Computed values

SevenNet-l3i5+D3(BJ) (machine-learned potential) gives hexagonal AlGaIn2O6 [No. 187] (1:1 superlattice) a bulk modulus of 177 GPa.

SevenNet-l3i5 (machine-learned potential) gives rhombohedral CoCrNiSb2Ti [No. 160] (1:1 superlattice) a bulk modulus of 119 GPa.

PET-OMat-S (machine-learned potential) predicts that orthorhombic CoHfNi [No. 74] (1:1 superlattice) has a bulk modulus of 173 GPa.

PET-OMAD-S (machine-learned potential) gives Li3PSe2S2 [P-42m] (2 + 2 superlattice) a bulk modulus of 32 GPa.